First-principles data

compound	system	method	remark	molecular adsorption energy (negative if bound) [eV]
amorphous Al2O3 with 7.2 OH per nm²	MoO2Cl2 adsorbed on a full inhibitor layer of hexanethiol (bound by HexSH + OH* → C6H13S* + H2O; 4.5 per nm²), 1.11 nm² cell	rev-vdW-DF2//r2SCAN+rVV10	not checked against measurements; includes a rearrangement of the surface; one patch of a glass that a learned potential made; the slab has a lower form	-0.31
methylated amorphous SiO2 (a model of SiOCH), with 2.8 Si-CH3 and 1.4 OH per nm²	(2,4-dimethylpentadienyl)(ethylcyclopentadienyl)ruthenium adsorbed on a full inhibitor layer of butylphosphonic acid (bound by BuPO3H2 + OH* → PC4H10O3* + H2O; 0.7 per nm²), 1.45 nm² cell	optB88-vdW//r2SCAN+rVV10	not checked against measurements; one patch of a glass that a learned potential made; the slab may have a lower form	-1.13
amorphous Si3N4 with surface densities of 4.3 NH2 and 4.3 NH per nm²	tetrakis(dimethylamido)hafnium adsorbed on a full inhibitor layer of butanoic acid (bound by nPrCOOH + NH2* → C4H7O2* + NH3; 4.3 per nm²), cell footprint 1.16 nm²	HSE06-D3(BJ)//r2SCAN+rVV10	not checked against measurements; one patch of a glass that a learned potential made; the slab has a lower form	-0.78
bare tungsten(110)	MoCl5 adsorbed on a full inhibitor layer of N,N-dimethylaniline (bound by PhNMe2 → C8H10N* + ½ H2; 2.0 per nm²), less one molecule per cell,, cell footprint 1.48 nm²	optB88-vdW//r2SCAN+rVV10	not checked against measurements	-6.27
bare Ru(0001)	(2,4-dimethylpentadienyl)(ethylcyclopentadienyl)ruthenium adsorbed on a full inhibitor layer of 3-hexyne (bound by hexyne → C6H9* + ½ H2; 3.2 per nm²), less one molecule per cell,, 1.57 nm² cell	r2SCAN+rVV10	not checked against measurements	-0.63
bare (100) face of TiN	(1-ethyl-1,4-cyclohexadiene)(ethylbenzene)ruthenium adsorbed on a full inhibitor layer of ethanol (bound by EtOH → C2H5O* + ½ H2; 6.7 per nm²), less one molecule per cell,, cell footprint 1.78 nm²	r2SCAN+rVV10	not checked against measurements; its electronic state is in doubt	-0.78
amorphous HfO2 with 6.7 OH per nm²	(cyclopentadienyl)tris(dimethylamido)hafnium adsorbed on a full inhibitor layer of trichloro(propyl)silane (bound by Si(nPr)Cl3 + H* → SiC3H7Cl2* + HCl; 2.5 per nm²), less one molecule per cell,, 1.19 nm² cell	r2SCAN+rVV10	not checked against measurements; one patch of a glass that a learned potential made	-1.07
bare copper(111)	(cyclopentadienyl)tris(dimethylamido)hafnium adsorbed on a full inhibitor layer of iodoethane (bound by EtI → C2H5* + I*; 2.7 per nm²), cell footprint 1.48 nm²	r2SCAN+rVV10	not checked against measurements	-0.82
bare molybdenum(110)	bis(tert-butylimido)bis(dimethylamido)molybdenum adsorbed on a full inhibitor layer of 3-hexyne (bound by hexyne → C6H9* + ½ H2; 3.3 per nm²), cell footprint 1.54 nm²	optB88-vdW//r2SCAN+rVV10	not checked against measurements; its electronic state is in doubt	-0.99
amorphous TiO2 with 4.1 OH per nm²	HfCl4 adsorbed on a full inhibitor layer of pyridine (bound by pyridine + H* → C5H6N*; 1.4 per nm²), 1.46 nm² cell	rev-vdW-DF2//r2SCAN+rVV10	not checked against measurements; includes a rearrangement of the surface; one patch of a glass that a learned potential made; the reference layer relaxed to a lower form	-1.31
amorphous Ta2O5 with 4.7×10¹⁴ OH/cm²	butanethiol adsorbed, cell footprint 1.27 nm²	rev-vdW-DF2//r2SCAN+rVV10	not checked against measurements; one patch of a glass that a learned potential made; the slab has a lower form	-1.14